{"compound": "spinel Fe2MnO4", "method": "PW91", "remark": "not the ground state", "magnetic moment per atom [μ_B/atom]": 1.6, "experimental value": "saturation moment per atom 0.714 μB (spinel)"}
{"compound": "MnCu5", "space_group": "P2/m", "system": "(001) surface, 12.7 Å film", "method": "PBEsol", "magnetic moment per atom [μ_B/atom]": 0.6}
{"compound": "cubic GeCo", "space_group": "Pm-3m, cubic", "system": "(110)-oriented surface, d_slab = 4.1 Å", "method": "PBE", "magnetic moment per atom [μ_B/atom]": 0.3}
{"compound": "trigonal MnSiSb2", "space_group": "P3m1, trigonal", "system": "(11-20)-oriented surface, d_slab = 5.9 Å", "method": "LDA", "magnetic moment per atom [μ_B/atom]": 0.2}
{"compound": "trigonal NiCoPd", "space_group": "P3m1, trigonal", "system": "(11-20)-oriented surface, d_slab = 5.3 Å", "method": "PBE", "magnetic moment per atom [μ_B/atom]": 1.0}
{"compound": "RuCoGeSi", "space_group": "P21", "system": "(001) surface, 9.4 Å film", "method": "LDA", "magnetic moment per atom [μ_B/atom]": 0.0}
{"compound": "TiVFe2", "space_group": "P4/mmm", "system": "(110) surface, 4.1 Å film", "method": "PBEsol", "remark": "doubtful", "magnetic moment per atom [μ_B/atom]": 0.1}
{"compound": "Cs2MnH6", "space_group": "Fm-3m", "method": "revPBE", "magnetic moment per atom [μ_B/atom]": 0.3}
{"compound": "TiSi", "system": "thin film exposing the (010) face, approximately 7 Å thick, with Cu on the outermost Si sites", "method": "r2SCAN", "magnetic moment per atom [μ_B/atom]": 0.3}
{"compound": "HfTi2VO8", "space_group": "P2/m", "method": "r2SCAN", "magnetic moment per atom [μ_B/atom]": 0.1}
{"compound": "Fe", "system": "thin film exposing the (0001) face, approximately 10 Å thick, with Co on the outermost Fe sites", "method": "r2SCAN", "magnetic moment per atom [μ_B/atom]": 2.3}
{"compound": "CoFe", "space_group": "P-6m2", "method": "PBEsol", "magnetic moment per atom [μ_B/atom]": 2.0, "experimental value": "CoFe (Pm-3m): saturation moment per atom 2.4 μB (nearly complete atomic order)"}
{"compound": "NiH", "system": "(001) film, about 9 Å thick, with Co for the outermost Ni", "method": "PBE", "magnetic moment per atom [μ_B/atom]": 0.3}
{"compound": "Li2VAlO4", "system": "thin film exposing the (100) face, ca. 10 Å thick, in the ordered crystal's own setting", "method": "PBEsol", "magnetic moment per atom [μ_B/atom]": 0.2}
{"compound": "MnCoB2", "space_group": "Pmn21", "system": "(100) surface, 6.0 Å film", "method": "PBE", "magnetic moment per atom [μ_B/atom]": 0.5}
{"compound": "NiAs", "system": "thin film exposing the (11-20) face, approximately 7 Å thick, with Mn on the outermost Ni sites", "method": "PBEsol", "magnetic moment per atom [μ_B/atom]": 0.6}
{"compound": "trigonal Co2Pd", "space_group": "P-3m1, trigonal", "method": "r2SCAN", "magnetic moment per atom [μ_B/atom]": 1.4}
{"compound": "modderite (CoAs)", "method": "PBE", "magnetic moment per atom [μ_B/atom]": 0.1}
{"compound": "rhombohedral RhCo", "space_group": "R-3m, rhombohedral", "method": "PBE", "magnetic moment per atom [μ_B/atom]": 0.9}
{"compound": "α-Co", "space_group": "P63/mmc, hexagonal", "method": "PBE", "magnetic moment per atom [μ_B/atom]": 1.6, "experimental value": "saturation moment per atom 1.7 μB (0 K)"}
{"compound": "La2NiS4", "space_group": "I4/mmm", "method": "PW91", "magnetic moment per atom [μ_B/atom]": 0.1}
{"compound": "CrBr2Cl", "system": "sheet", "method": "PBEsol", "magnetic moment per atom [μ_B/atom]": 0.8}
{"compound": "VFeCoAl", "space_group": "F-43m", "method": "PBE", "magnetic moment per atom [μ_B/atom]": 0.2}
{"compound": "Ru4Co3", "space_group": "R-3m", "system": "(11-20) surface, 6.5 Å film", "method": "r2SCAN", "magnetic moment per atom [μ_B/atom]": 0.9}
{"compound": "CrIBr2", "system": "2D form", "method": "HSE06", "magnetic moment per atom [μ_B/atom]": 0.8}
{"compound": "hexagonal CoCu", "space_group": "P-6m2, hexagonal", "method": "PBE", "magnetic moment per atom [μ_B/atom]": 0.8}
{"compound": "rhombohedral CoSb2Te4", "space_group": "R-3m, rhombohedral", "system": "2D form, number of layers: 1", "method": "rev-vdW-DF2", "magnetic moment per atom [μ_B/atom]": 0.2}
{"compound": "rock-salt EuO", "system": "(110)-oriented surface, d_slab = 5.3 Å", "method": "PBEsol", "magnetic moment per atom [μ_B/atom]": 3.5}
{"compound": "monoclinic MnC2O6", "space_group": "P21/c, monoclinic", "system": "2D form, 2 monolayers", "method": "LDA+U", "magnetic moment per atom [μ_B/atom]": 0.3}
{"compound": "CoNi2", "space_group": "C2/m", "system": "(100) surface, 12.0 Å film", "method": "PBEsol", "magnetic moment per atom [μ_B/atom]": 1.0}
{"compound": "VSe2", "space_group": "P-3m1", "system": "sheet, 1 layer", "method": "vdW-DF", "magnetic moment per atom [μ_B/atom]": 0.2}
{"compound": "L12 Fe3Ge", "system": "(111)-oriented surface, d_slab = 6.3 Å", "method": "PBE", "magnetic moment per atom [μ_B/atom]": 1.7}